Simulation summary

Sr$_2$CN$_2$Cl$_2$ in C2/m, monoclinic, (0 1 0) slab, 8.5 Å slab / DFT (PBEsol) / surface energy σ: 0.44 J m-2
HfTiN in Pmn2$_1$, orthorhombic, (1 0 0) slab, 7.9 Å slab / MACE-MPA-0 (machine-learned potential) / surface energy σ: 2.17 J m-2
PtAl$_4$ in I4/m, tetragonal, (1 1 0) slab, 8.8 Å slab / DFT (PBE) (remark: doubtful: it includes the strain energy of another functional's geometry) / surface energy σ: 0.57 J m-2
SrPd$_2$Ge$_2$ in I4/mmm, tetragonal, (1 0 0) slab, 8.7 Å slab / WC (remark: doubtful: it includes the strain energy of another functional's geometry) / surface energy σ: 1.11 J m-2
Fe$_2$Co in Fmmm, orthorhombic, (0 0 1) slab, 12.1 Å slab / EAM (force field) / surface energy σ: 1.53 J m-2
HfTi$_2$N$_2$O in I4mm, tetragonal, (1 1 0) slab, 8.7 Å slab / DFT (PBEsol) / surface energy σ: 1.34 J m-2
HfO2 in P42/nmc, (100) surface, 19.7 Å film / vdW-DF-cx (remark: doubtful: it includes the strain energy of another functional's geometry) / surface energy σ: 1.67 J m-2
Ti2Ag in I4/mmm, (001) surface, 11.8 Å film / PBE+rVV10L (remark: doubtful: it includes the strain energy of another functional's geometry) / surface energy σ: 2.94 J m-2
zinc-blende AlP, (1 1 0) slab, 7.7 Å slab / PET-OMat-S (machine-learned potential) / surface energy σ: 0.88 J m-2
LaAuGe in P6$_3$mc, hexagonal, (11$\bar{2}$0) slab, 9.0 Å slab / MACE-MPA-0 (machine-learned potential) / surface energy σ: 1.05 J m-2
RhCo in R-3m, (10-10) surface, 4.6 Å film / r2SCAN meta-GGA (remark: doubtful: it includes the strain energy of another functional's geometry) / surface energy σ: 2.30 J m-2
AgReO4 in I41/a, (001) surface, 11.3 Å film / BLYP (remark: doubtful: it includes the strain energy of another functional's geometry) / surface energy σ: -0.03 J m-2
Ag$_2$CuSn in P2$_1$/m, monoclinic, (0 1 0) slab, 6.8 Å slab / DFT-LDA (remark: doubtful: it includes the strain energy of another functional's geometry) / surface energy σ: 1.20 J m-2
FeB-type TiSi, (0 1 0) slab, 5.4 Å slab / DFT-LDA / surface energy σ: 2.29 J m-2
ordered ZnS$_{0.5}$Se$_{0.5}$ in P3m1, trigonal, (11$\bar{2}$0) slab, 3.8 Å slab / BLYP+D3 (remark: doubtful: it includes the strain energy of another functional's geometry) / surface energy σ: 0.67 J m-2
ZnSiN$_2$ in P3m1, trigonal, (11$\bar{2}$0) slab, 4.6 Å slab / DFT-LDA (remark: doubtful: it includes the strain energy of another functional's geometry) / surface energy σ: 1.67 J m-2
HfNb2VC4 in R3m, (11-20) surface, 4.7 Å film / DFT (PBEsol) (remark: doubtful: it includes the strain energy of another functional's geometry) / surface energy σ: 3.61 J m-2
KInTe$_2$ in I4/mcm, tetragonal, (1 0 1) slab, 11.3 Å slab / DFT-LDA (remark: doubtful: it includes the strain energy of another functional's geometry) / surface energy σ: 0.41 J m-2
InGaNSb in R3m, rhombohedral, (11$\bar{2}$0) slab, 7.8 Å slab / DFT-LDA / surface energy σ: 0.43 J m-2
InGaAl2P4 (indium gallium aluminum phosphide) in Cm, monoclinic, (010) surface, 5.9 Å slab / r2SCAN meta-GGA (remark: doubtful: it includes the strain energy of another functional's geometry) / surface energy σ: 0.96 J m-2
FePt2Ni4 in R-3m, (11-20) surface, 6.6 Å film / EAM (force field) / surface energy σ: 2.39 J m-2
FeGa$_3$ in P4$_2$/mnm, tetragonal, (0 0 1) slab, 16.2 Å slab / DFT (PBEsol) / surface energy σ: 1.94 J m-2
ordered Sc$_{0.5}$Ga$_{0.5}$N in P3m1, trigonal, (11$\bar{2}$0) slab, 10.1 Å slab / DFT (PBEsol) / surface energy σ: 1.43 J m-2
AlCu in Pmmn, orthorhombic, (0 0 1) slab, 15.5 Å slab / r2SCAN meta-GGA (remark: doubtful: it includes the strain energy of another functional's geometry) / surface energy σ: 1.50 J m-2